First-principles data

## amorphous HfO2 with 6.7 OH per nm², reaction HfCl4 → HfCl3* + Cl* at a full inhibitor layer of isopropanol (bound by iPrOH + OH* → C3H7O* + H2O; 5.0 per nm²), 1.19 nm² cell
rev-vdW-DF2//r²SCAN+rVV10 results
remark: not checked against measurements; includes a rearrangement of the surface; one patch of a glass that a learned potential made; other bonds change too
adsorbed-product state energy with respect to the isolated reactants: -0.58 eV

## hydroxylated α-cristobalite SiO2(101) (4.9 single silanols/nm²), reaction O-H* + Hf(MeCp)2Me(OMe) → O-Hf(MeCp)2(OMe)* + CH4 (Hf(MeCp)2Me(OMe) = methoxo(methyl)bis(methylcyclopentadienyl)hafnium), 1.63 nm² supercell
HSE06-D3(BJ)//r²SCAN+rVV10 results
remark: not checked against measurements
reaction energy including product desorption, relative to the separated reactants: -2.48 eV

## bare TiN(100), reaction GaMe3 → C3H8Ga* + H* (by C-H scission, on the surface's metal atoms; GaMe3 = trimethylgallium) at a full inhibitor layer of aniline (bound by aniline → C6H6N* + ½ H2; 4.5 per nm²), 1.78 nm² cell
rev-vdW-DF2//r²SCAN+rVV10 results
remark: not checked against measurements; other bonds change too
adsorbed-product state energy with respect to the isolated reactants: 1.61 eV

## bare Mo(110) slab, reaction Mo(CO)6 → Mo(CO)5* + CO* at a full inhibitor layer of 3-hexyne (bound by hexyne → C6H9* + ½ H2; 3.3 per nm²), less one molecule per cell,, 1.54 nm² supercell
rev-vdW-DF2//r²SCAN+rVV10 results
remark: not checked against measurements; other bonds change too; the inhibitors move aside, over an unknown barrier
adsorbed-product state energy with respect to the isolated reactants: -3.06 eV

## bare Cu(111) slab, reaction C4H7O2* → C3H7* + CO2 at a full inhibitor layer of butanoic acid (bound by nPrCOOH → C4H7O2* + ½ H2; 6.1 per nm²), 1.48 nm² supercell
RPBE//r²SCAN+rVV10 results
remark: r2SCAN+rVV10 missed its lab check on layers' densities and losses; the gaseous product is hardly bound there
reaction energy ΔE, products in the adsorbed state: 3.03 eV

## Si0.5Ge0.5(100)-(2×1), with one Cl on each dimer atom, reaction Cl* + PH2(tBu) → H* + PH(tBu)Cl (PH2(tBu) = (tert-butyl)phosphine), 1.22 nm² cell
r²SCAN+rVV10 results
remark: not checked against measurements; one random arrangement of the alloy
adsorbed-product state energy with respect to the isolated reactants: 0.01 eV
reaction energy including product desorption, relative to the separated reactants: 0.43 eV
energy required to desorb the gaseous product: 0.42 eV

## a-Si3N4 with 4.3 NH2/nm² and 4.3 NH/nm², reaction N-H* + Ir(MeCp)(chd) → N-Ir(chd)* + MeCpH (Ir(MeCp)(chd) = (1,3-cyclohexadiene)(methylcyclopentadienyl)iridium), 1.16 nm² supercell
rev-vdW-DF2//r²SCAN+rVV10 results
remark: not checked against measurements; includes a surface proton's move; its edge-sharing tetrahedra may be unusually reactive; one patch of a glass that a learned potential made; the slab has a lower form
adsorbed-product state energy with respect to the isolated reactants: 0.26 eV
reaction energy including product desorption, relative to the separated reactants: 0.74 eV
energy required to desorb the gaseous product: 0.48 eV

## amorphous MoO3 with 4.1 OH per nm² (a model of molybdenum's native oxide), reaction Ru(tmm)(CO)3 → Ru(tmm)(CO)2* + CO (Ru(tmm)(CO)3 = tricarbonyl(trimethylenemethane)ruthenium) at a full inhibitor layer of ethanol (bound by EtOH + OH* → C2H5O* + H2O; 3.4 per nm²), less one molecule per cell,, 1.46 nm² cell
r²SCAN+rVV10 results
remark: not checked against measurements; one patch of a glass that a learned potential made
adsorbed-product state energy with respect to the isolated reactants: 0.62 eV
reaction energy including product desorption, relative to the separated reactants: 0.80 eV